DFT results

- H_i in low-density a-InGaZnO$_4$ (ρ = 5.24 g/cm³), structure 1, 168 atoms per cell: HISS (remark: a learned potential made the glass; not checked against measurements) level depth E$_C$ − ε(+1/-1) with each charge at its own most stable site (charge -1 limited to the hydride form) 0.00 eV, E$_C$ − ε(+1/-1) with each charge state at its lowest-energy site 0.32 eV